Calculated properties

r2SCAN+rVV10 predicts that atomic O adsorbed on α-cristobalite SiO2(101) with 4.9 F per nm² (surface coverage 0.61 /nm²) (remark: a bond of the surface opens) has a deformation energy of the surface of 3.70 eV, an interaction energy of the deformed adsorbate and surface of -4.78 eV, a nonlocal dispersion term of the adsorption energy of -0.09 eV, a zero-point energy change on adsorption of 0.10 eV and a highest harmonic wavenumber of the adsorbate of 968 cm-1.